With r2SCAN+rVV10, we obtain for Fe_3 cluster on low-cristobalite SiO2(101) with 4.9 single silanol groups per square nanometre (unreacted adsorbed state) (remark: this method missed its lab check; may include a change of the surface itself; rests on an intact structure that is metastable against reacting with the surface) a heaped or upright minus flat-lying energy difference of -0.02 eV.
Calculations on 6-atom Mn cluster on the Cu(100) surface (unreacted adsorbed state) with RPBE (remark: the same calculation in r2SCAN+rVV10 missed its lab check; a larger cell may hold a lower, longer shape) yield a heaped or upright minus flat-lying energy difference of 0.57 eV.
Calculations on supported Fe_4 cluster on bare β-phase Si3N4(0001) (unreacted adsorbed state) with r2SCAN+rVV10 (remark: this method missed its lab check; an atom lies within the surface; the surface is metastable, as it has a lower form) yield a heaped or upright minus flat-lying energy difference of -0.17 eV.
Calculations on a 5-atom copper cluster adsorbed on θ-TaN(0001) whose next N sites are all filled by NH (unreacted adsorbed state) with RPBE (remark: the same calculation in r2SCAN+rVV10 missed its lab check; another search's cluster is lower in this method; rests on an intact structure that is metastable against reacting with the surface; an idealized termination; the flat form isn't level) yield a heaped or upright minus flat-lying energy difference of -1.57 eV.
With RPBE, we obtain for 6-atom Zn cluster on the Ir(111) surface (unreacted adsorbed state) (remark: the same calculation in r2SCAN+rVV10 missed its lab check) a heaped or upright minus flat-lying energy difference of 0.63 eV.
With r2SCAN+rVV10, we obtain for a cluster of 6 Ta atoms on the clean rutile TiO2(110) surface (unreacted adsorbed state) (remark: this method missed its lab check; rests on an intact structure that is metastable against reacting with the surface; depends on the slab's thickness) a heaped or upright minus flat-lying energy difference of -1.98 eV.
Calculations on a 3-atom Mn cluster on TiN(111) capped by 1 ML O occupying the N sites of the following layer (unreacted adsorbed state) with r2SCAN+rVV10 (remark: this method missed its lab check; an idealized termination) yield a heaped or upright minus flat-lying energy difference of 0.80 eV.
With PBEsol, we obtain for an adsorbed 3-atom Mg cluster on hydroxylated monoclinic-phase HfO2(-111) carrying 2.3 terminal and 2.3 bridging OH per nm² (unreacted adsorbed state) (remark: the same calculation in r2SCAN+rVV10 missed its lab check) a heaped or upright minus flat-lying energy difference of 0.65 eV.